First-principles data

Within r²SCAN + Boltzmann transport, CrB-type HfAl in No. 63 (remark: this method missed its lab check) is found to have a phonon-limited resistivity at 373 K (along a) of 18.8 μΩ cm, a phonon-limited resistivity at 373 K (along b) of 52.2 μΩ cm, a phonon-limited resistivity at 373 K (along c) of 44.7 μΩ cm and a phonon-limited resistivity at 373 K (averaged over directions) of 31.6 μΩ cm.

The reaction AlCl3 → AlCl2* + Cl* (dissociative adsorption) on adsorbate-free amorphous InGaZnO₄ (1.16 nm² cell) was studied in r²SCAN+rVV10 (remark: one patch of a glass that a learned potential made), where its change in the cell's outward dipole (with the products adsorbed, from the surface before the step) equals -0.32 e Å.

The reaction NH3(g) + H* → NH2* + H2(g) (exchange with a surface group; the molecule's H atom bonds to the surface group's H atom, and the rest of the molecule stays on the surface) at a surface Al atom on otherwise clean AlN(10-10) (1.23 nm² cell) was studied in r²SCAN+rVV10 (remark: the saddle covers only a later part of the step; the saddle may be that of another motion), where its Bader charge of the reacting Al atom at the transition state equals 2.52 e and its Bader charge of the reacting N atom at the transition state equals -1.56 e.

Within a mean-field microkinetic model on r²SCAN+rVV10//rev-vdW-DF2 (worse than guessing on published processes), thermal ALD of Mo3Si on Si-terminated Mo3Si(110) from MoBr4, then Si2H6 (doses: 10 Pa for 2 s then 100 Pa for 10 s, with 5 s purges) (remark: this model missed its lab check; growth from the precursor alone may be false; some by-products' volatility is assumed; self-limited growth, off the film's composition; the amount may depend on the film's assumed reach; the outcome rests on a by-product's vapour pressure, which is very unsure) is found to have a net Mo growth per cycle (400 °C) of 26 atoms/nm² and a net Si growth per cycle (400 °C) of 53 atoms/nm².

Within ωB97M-V/SMD//B3LYP-D4 with 12 explicit outer waters, the replacement of H₂O in [AuI(H₂O)] by I⁻ to form [AuI₂]⁻ in aqueous solution (remark: this method missed its lab check; the method's mean absolute error on like measurements is 1.8 log units) is found to have a log10 of the binding constant at 25 °C of 10.4 and a standard Gibbs energy of reaction at 25 °C of -59.2 kJ/mol.

an isolated pair of neutral H and Ti atoms (lowest electronic state found, relative to the separate atoms) was studied in scalar-relativistic CCSD(T) (remark: not checked against measurements), where its interaction energy (1.2 Å apart) equals 0.816 eV and its interaction energy (1.4 Å apart) equals -1.070 eV.

Within scalar-relativistic r²SCAN, a neutral Ne atom interacting with a neutral Xe atom in vacuum (lowest electronic state found, relative to the separate atoms) (remark: this method missed its lab check on noble gases' repulsion below 80 eV) is found to have an interaction energy (0.2 Å apart) of 9625.6 eV, an interaction energy (0.25 Å apart) of 5933.8 eV, an interaction energy (0.3 Å apart) of 3939.9 eV, an interaction energy (0.35 Å apart) of 2752.0 eV, an interaction energy (0.4 Å apart) of 1963.2 eV and an interaction energy (0.45 Å apart) of 1420.8 eV.

CH₂CH* → CH₂* + CH* on N/Ti-terminated TiN(100) was studied in RPBE//rev-vdW-DF2 (remark: not checked against measurements), where its reaction energy (each species adsorbed separately) equals 2.15 eV.